Simulation summary

[DFT (r2SCAN)] HfZr2N (Cmc21), (100) surface, 6.4 Å film: mean distance to the nearest neighbour = 2.154 Å, distance between the film's outermost nuclei = 5.082 Å, shortest distance between two atoms = 2.099 Å
[r2SCAN+SOC] Pd6CuBi (P4/mmm, #123), Pb(Bi) center, 1 out of 4: density of states within about 0.4 eV of the Fermi level = 0.863 states/eV per atom
[rev-vdW-DF2] Hf4ZrSSe9 (Cm, #8): volume = 24.7 Å³/atom
[DFT-PBEsol] Mn2FeGa(1 1 0) surface (Fm-3m, #225), film 6.1 angstroms in thickness: surface energy = 2.24 J/m2
[r2SCAN+rVV10] Co2AgSn4(10-11) surface (R-3m, #166), film 3.6 angstroms in thickness (remark: doubtful: it includes the strain energy of another functional's geometry): surface energy = 1.07 J/m2
[DFT-PBEsol] barium hexafluorosilicate(1 1 0) surface (Fm-3m, #225), film 12.1 angstroms in thickness: electron affinity = 2.24 eV
[HLE16] SrCuNiF6 (C2, #5): magnetic moment = 0.33 μB/atom
[r2SCAN+D3(BJ)-ATM] Ti2SnO6(10-10) surface (P-31m, #162), film 13.0 angstroms in thickness: ionization potential = 6.78 eV
[DFT-PBEsol] MoBiF6 (R-3, #148), Bi(Mo) (q = 0) center, relative to the pure elements, supercell of 32 atoms: formation energy = -0.62 eV
[HISS] HMnCl3 (P-1, #2), 2D form, 2-layer (remark: not the ground state): magnetic moment = 1.00 μB/atom
[DFT-PBEsol] LaYRuCu(1 1 0) surface (F-43m, #216), film 7.3 angstroms in thickness: surface energy = 1.12 J/m2
[DFT-PBEsol] Y6Ru5Ag (Immm, #71): lowest optical phonon at the zone centre (negative if imaginary) = 81.03 cm⁻¹